When a silicon dangling bond with three oxygen back bonds near the interface between SiO2 and the polar surfaces of 4H-SiC (4.6 Å into the amorphous SiO2 from interface 1, the Si face, (0001), of 4H-SiC against SiO2, total charge 0, reaction: Si-H + H′2 → Si-H′ + HH′) is calculated with HISS + transition-state theory with a kT/h prefactor (remark: one path at one site in one model; the same calculation in HSE06 missed its lab check), the log10 of the zero-point-corrected forward rate per second (at 125 °C) is -25.8, the log10 of the zero-point-corrected forward rate per second (at 400 °C) is -9.7, the log10 of the zero-point-corrected reverse rate per second (at 125 °C) is -25.6 and the log10 of the zero-point-corrected reverse rate per second (at 400 °C) is -9.6.